{"formula": "Cs2Ag2HfSeS3", "sg": "P1", "xc": "r2SCAN meta-GGA", "effective mass of electrons [m0]": 0.37}
{"formula": "Ba3SrLi3AgAs4", "sg": "Cm", "xc": "DFT (PBEsol)", "remark": "doubtful", "effective mass of electrons [m0]": 0.38}
{"formula": "LiIrAs2O6", "sg": "R3", "xc": "TM", "remark": "doubtful: it relaxed to a cell whose proportions differ from the given one's by over 8%", "effective mass of electrons [m0]": 0.90}
{"formula": "BaMoO4", "sg": "I41/amd", "xc": "DFT (PBEsol)", "effective mass of electrons [m0]": 1.09}
{"formula": "ScAgHfS4", "sg": "Imma", "xc": "r2SCAN meta-GGA", "effective mass of electrons [m0]": 0.35}
{"formula": "Mg5Se3Te2", "sg": "R3m", "xc": "r2SCAN meta-GGA", "effective mass of electrons [m0]": 0.22}
{"formula": "Sc2PbSnO6", "sg": "R-3", "xc": "r2SCAN meta-GGA", "effective mass of electrons [m0]": 0.90}
{"formula": "HgCd3STe3", "sg": "R3m", "xc": "r²SCAN+D4", "remark": "doubtful: the gap is so narrow that the bands may be inverted", "effective mass of electrons [m0]": 0.04}